According to TASK, interstitial H in the near-interface region of the Al2O3/Al0.25Ga0.75N(0001) system (amorphous Al2O3 side of interface 2, 4.6 Å in, Al0.25Ga0.75N N face (000-1), bonds to 1 O when q = +1, to 2 Al when q = -1) (remark: one site in one model; a metastable level in HSE06; the same calculation in HSE06 missed its lab check) has a Fermi level position above the Al0.25Ga0.75N VBM where the stable charge state changes between 0 and -1 of 0.76 eV.
According to HSE06 on r2SCAN+rVV10 geometries, Hf0.5Zr0.5O2 (Pca2₁) (ε = +1% (biaxial), (011) film, Hf16Zr16O64 SQS supercell, uniform P reversal, spacer and polar layers trading places) (remark: not checked against measurements) has an energy barrier to polarisation reversal, ΔEb of 63.2 meV per formula unit.
According to DD-PBE0 on HSE06 geometries, Fe on Ga's site next to Li on Ga's site in β-Ga2O3 (C2/m) (charge -2, spin 5/2, on the Ga site with 6 O at a mean 2.00 Å and the Ga site with 6 O at a mean 2.00 Å, about C1 symmetry, nucleus: O with 2 Ga at 1.82 to 1.84 Å and 1 Fe at 1.99 Å, 1.99 Å from the atom with the most spin) has a ¹⁷O hyperfine coupling (Axx + Ayy + Azz)/3 of -15.5 MHz, an anisotropic ¹⁷O hyperfine coupling constant b (A∥ = a + 2b) of -1.95 MHz, a ¹⁷O NQCC of 5.93 MHz and an atomic spin population (Voronoi partitioning) of 0.091 electrons.
According to DFT-HSE06, an O vacancy near the interface of SiO2 on Ge(001) (5.3 Å into the amorphous SiO2 from interface 2, at a site bonded to 2 Si) (remark: one site in one model; shallow levels aren't counted) has an equilibrium charge state for any Fermi level position in the Ge gap of 0.00 e.
According to r2SCAN+rVV10, the etch step (*O)2SiCl2 + Cl2(g) → (*O)SiCl3 + *OCl (Cl2 breaking the Si-O back bond; once the site has reacted with 1 HCl) on α-cristobalite SiO2(101) with 4.9 single silanols per nm² (1.63 nm² cell) (remark: charges from the smooth valence density) has a total Bader charge Q of the gas-derived atoms in the adsorbed-product structure of -0.52 e.
According to LAK on r2SCAN geometries, an O atom (neighbours Ga at 1.85 Å (which has 4 O), Ga at 1.90 Å (3 O), Zn at 1.91 Å (3 O); 2.63 Å from the defect) at an O vacancy with one H 3.4 Å away (charge 0; as H on metal; the missing O was bonded to 1 Ga and 3 Zn; the metals nearest to the vacant site are Zn at 1.7 Å, Ga at 1.8 Å, Zn at 2.0 Å, In at 3.2 Å and Ga at 3.5 Å) in In-Ga-Zn oxide (amorphous, 3:2:1 metal atomic ratio) (remark: not checked against measurements; a learned potential made the glass; this form is never the stable one in HSE06) has a Fermi contact coupling A_iso of ¹⁷O of -45.0 MHz, a principal value of A(¹⁷O) with the smallest magnitude of -33.7 MHz, a principal ¹⁷O hyperfine coupling constant of intermediate magnitude of -33.8 MHz and a principal ¹⁷O hyperfine coupling constant of largest magnitude of -67.6 MHz.
At the DD-r2SCAN level, a Ti monovacancy in tetragonal SrTiO3 (I4/mcm) (net spin moment: 1 μB for charge -1, 0 μB for charge -2, metastable defect configuration for charge -1) (remark: one charge is never the lowest (negative U); depends on the cell's size; may include a distortion of the host itself; such values missed their lab check) shows a 1D effective phonon energy ħΩ, charge -1, -1/-2 CCD of 31 meV, a reorganisation energy λ for q = -2, starting at the q = -1 equilibrium geometry of 1.73 eV, a Huang-Rhys parameter for charge state -2, from the relaxed geometry of charge state -1 of 42, a 1D effective phonon energy ħΩ, charge -2, -1/-2 CCD of 36 meV and an emission FWHM at 0 K for electron capture in charge state -1 of 0.64 eV.
According to r2SCAN+rVV10, initially bare Ag(111), after adsorbing 13.9 F per nm² (0.86 nm² cell) (remark: a rebuilt layer, which a real surface needn't reach) has a pre-modification mean Bader charge of surface Ag that becomes bonded to 1 added F of 0.01 e, a mean atoms-in-molecules (AIM) Bader charge after the modification for surface Ag having 1 added F in its coordination shell of 0.22 e, an avg. Ag-Ag back bond length, surface before modification, intact bonds, surface Ag with 1 added F of 2.880 Å and a mean bond distance from surface Ag carrying 1 added F to its back-bonded Ag neighbours, intact bonds, after modification of 2.913 Å.
According to HSE06 on r2SCAN+rVV10 geometries, centrosymmetric orthorhombic (Pbcn) HfO2 with La dopants on 6.25% of the metal sites and dopant-compensating vacancies on 1.56% of the O sites (in-plane cell vectors of the polar phase's (001) plane scaled by -3% biaxial strain, own orientation of lowest energy, one special quasi-random Hf30La2O63 cell) (remark: not checked against measurements) has an energy above the polar Pca2_1 film of -50.8 meV per formula unit.
According to DD-PBE0 on HSE06 geometries, a F dopant on an O site neighboring a N dopant on an O site in rutile SnO2 (charge +1, spin 1/2, about C2v symmetry, nucleus: O with 3 Sn at 2.05 to 2.09 Å, 2.9 Å from the atom with the most spin, mean of 4 alike) has a ¹⁷O hyperfine coupling (Axx + Ayy + Azz)/3 of -2.23 MHz, an anisotropic ¹⁷O hyperfine coupling constant b (A∥ = a + 2b) of -2.80 MHz, a ¹⁷O NQCC of 6.58 MHz and an atomic spin population (Voronoi partitioning) of 0.013 electrons.
According to r2SCAN+rVV10, zinc blende AlN with B on 4.17% of the cation sites and Y on 4.17% of the cation sites (stress-free, one quasi-random Al44B2Y2N48 cell) has a mean Bader charge on Al atoms of 2.49 e, a mean Bader charge on Y atoms of 1.95 e, a mean Bader charge on B atoms of 2.15 e and a mean Bader charge on N atoms of -2.45 e.
At the rev-vdW-DF2 level, MoH2Cp2 adsorbed on Mo(110) precovered with 10.3 CO per nm² (1.75 nm² cell) (remark: an adsorbate's ring lies on the surface, and has nearly left its metal; an adsorbed state may be short-lived) shows a shortest bond from adsorbate Mo to surface Mo of 2.75 Å, a nearest-neighbour C_ads–Mo_surf distance of 2.14 Å, a nearest-neighbour H_ads–Mo_surf distance of 1.89 Å, a max. C-C bond length (adsorbate) of 1.51 Å, a maximum Mo–C bond distance in the adsorbate of 2.47 Å and a maximum Mo–H bond distance in the adsorbate of 2.08 Å.
At the ωB97X-D3(BJ) level, the product complex of the gas-phase protolysis Ru(MeCp)2 + HI → Ru(MeCp)I + MeCpH (singlet; MeCpH: 1-methylcyclopentadiene) shows a d(Ru–C) for the bond broken by the reaction of 2.12 Å, a MBO of the Ru–C bond that breaks in the reaction of 2.31, a d(H–I) for the bond broken by the reaction of 2.69 Å, a MBO of the H–I bond that breaks in the reaction of 0.00, a d(Ru–I) for the bond formed by the reaction of 2.70 Å and a Ru–I Mayer BO (bond made in the reaction) of 0.78.
At the RPBE//rev-vdW-DF2 level, adsorbed C2H4 on Al-terminated NiAl(100) (remark: the same calculation in rev-vdW-DF2 missed its lab check) shows an adsorption energy, with more negative values meaning stronger binding of -1.25 eV and an energy of formation from CH4(g) and H2(g) of 1.18 eV.
At the r2SCAN+rVV10//rev-vdW-DF2 level, adsorbed Ta(CH3OH)(CH3O)3(NH2) on ε-TaN(10-11) (N termination) (remark: the same calculation in rev-vdW-DF2 missed its lab check) shows a ΔE_form, energy zero set by solid Ta and CH4, H2O, NH3 and H2 gases of -3.27 eV.
At the DFT-r2SCAN level, an O atom (bonded to 2 In and 2 Ga; to 1 In and 2 Ga without the defect; 2.52 Å from the defect) at an O vacancy with one H 2.7 Å away (charge -1; as H on metal; the missing O was bonded to 2 In and 2 Zn; the metals nearest to the vacant site are In at 1.7 Å, Zn at 1.9 Å, In at 2.0 Å, Zn at 2.7 Å and Ga at 3.6 Å) in In-Ga-Zn oxide (amorphous, 5:1:6 metal atomic ratio) (remark: such values missed their lab check; a learned potential made the glass; it may ionize in a larger cell; metals trap two of the electrons, and in HSE06 such forms are almost never as stable as charge +1) shows a ¹⁷O quadrupolar coupling constant C_Q of -3.12 MHz and a quadrupole asymmetry parameter η of 0.89.
At the r2SCAN+rVV10 level, halite-structured Al0.67Sc0.33N with a cation-site Zn occupancy of 4.17% and an anion-site O occupancy of 4.17% (fully relaxed Al30Sc16Zn2N46O2 supercell, one special quasi-random structure) shows an effective number of nearest neighbors of Al of 5.8, a mean bond length at Al sites of 2.063 Å, an effective number of nearest neighbors of Sc of 5.9, a mean bond length at Sc sites of 2.163 Å, an effective number of nearest neighbors of Zn of 5.6 and a mean bond length at Zn sites of 2.148 Å.
According to r2SCAN+rVV10 on rev-vdW-DF2 geometries, an ordered monolayer of the phosphonic acid C6H2F5O3P (R-PO(OH)2 → RPO3H* + ½ H2, R = pentafluorophenyl) on Cu(100) (clean surface) (grafting density 3.94 molecules/nm², 2 per simulation cell) (remark: not checked against measurements) has a per-molecule reaction energy ΔEr (from the uncoated surface and gaseous reactant, ΔEr < 0 favorable) of -2.47 eV and a work function of the bare surface of 4.69 eV.
At the DD-PBE0 on HSE06 geometries level, a Zn substitutional neighboring an interstitial Co atom in Si (charge 0, spin 1/2, about Cs symmetry, nucleus: Si with 4 Si at 2.34 to 2.36 Å, 4.8 Å from the atom with the most spin) (remark: the ground state is unsure; may be spin-contaminated; the isotropic part lacks core polarization) shows an isotropic part of the ²⁹Si hyperfine tensor of 14.1 MHz and an anisotropic HF interaction constant b for ²⁹Si (defined by A∥ = a + 2b) of 4.04 MHz.
According to rev-vdW-DF2//r2SCAN+rVV10, the reaction O-H* + Sn(iPr)(NMe2)3 → O-Sn(iPr)(NMe2)2* + HNMe2 (first ligand exchange) on hydroxylated α-Al2O3(0001) surface bearing 15.3 bridging OH per nm² (A_cell = 1.37 nm²) (remark: r2SCAN+rVV10 missed its lab check on barriers; includes a rearrangement after desorption; the saddle may be that of another motion) has an overall energy barrier including desorption (largest rise from any state to a subsequent one) of 0.62 eV.
At the r2SCAN+rVV10 on rev-vdW-DF2 geometries level, an ordered monolayer of the sulfonic acid C4H10O3S (R-SO3H → RSO3* + H*, R = butyl, H* on a surface anion) on bare GaN(10-10) (remark: not checked against measurements; a small difference, which magnifies errors) shows a differential reaction energy per molecule from 2.43 to 3.04 molecules/nm² (negative = favorable) of -4.8 eV and a differential reaction energy per molecule from 3.04 to 4.06 molecules/nm² (negative = favorable) of -2.6 eV.
At the DFT-r2SCAN level, an O vacancy decorated with 2 H atoms in the interfacial region of orthorhombic Hf0.5Zr0.5O2(100) on amorphous SiO2 (located 1.8 Å inside the orthorhombic Hf0.5Zr0.5O2 layer from interface 1) (remark: one site in one model; a metastable level in HSE06; the passivant doesn't stay bonded at the defect; the defect moves or rebonds away from this site; a nearby site is lower; a lower state of another sort isn't counted; the same calculation in HSE06 missed its lab check) shows a (+4/+2) charge transition level above the VBM of orthorhombic Hf0.5Zr0.5O2 of 3.14 eV.
According to ωB97M-V/C-PCM//B3LYP-D4 with no outer waters, [Ce(H2O)8]³⁺ + C3H5O3⁻ ⇌ [Ce(C3H5O3)(H2O)7]²⁺ + H2O in water (ligand, in any protonation state: L-lactate) (remark: the same calculation in ωB97M-V/SMD missed its lab check) has a base-10 logarithm of the binding constant K at 25 °C of 14.6.
According to RPBE//r2SCAN+rVV10, a neutral In atom on Si's site in clean Si(001)-2×1 with +1.5% in-plane biaxial strain (in-plane supercell area 2.44 nm²) (remark: r2SCAN+rVV10 missed its lab check; a bare dimer is flat rather than buckled in some state; includes a rearrangement of the surface; may include the trapping of the dopant's carrier; on this stretched face a flat dimer may be lower) has a segregation energy from the ninth to the second atomic layer, negative if favourable of -0.96 eV, a segregation energy to the 3rd atomic layer from the 9th, under a dimer row (negative = energetically favored) of -0.89 eV and a ΔE_seg (L9 → L4, sub-dimer-row site), <0 favourable of -0.89 eV.